Q: What does GGA-PBEsol give for BaRu<sub>2</sub>P<sub>2</sub> in I4/mmm, No. 139?
A: The electronic density of states near the Fermi level (within about 0.2 eV) is 0.323 states/eV per atom.

Task: estimate the LDA result for Au5Sn in R32.
Answer: electronic density of states near the Fermi level (within about 0.2 eV) 0.257 states/eV per atom

Task: estimate the GFN1-xTB (tight binding) result for Ge7C in P-43m (-1.5% biaxial strain in the (001) plane).
Answer: electronic density of states near the Fermi level (within about 0.2 eV) 0.097 states/eV per atom, total energy per atom referenced to zero strain 3.913 meV per atom and ⟨σ<sub>∥</sub>⟩ (tension positive) -1.981 GPa

Q: What does GGA-PBE give for Ta<sub>3</sub>NbC<sub>4</sub> in R-3m, No. 166 (+1.5% biaxial strain parallel to (0001))?
A: The electronic density of states near the Fermi level (within about 0.2 eV) is 0.341 states/eV per atom.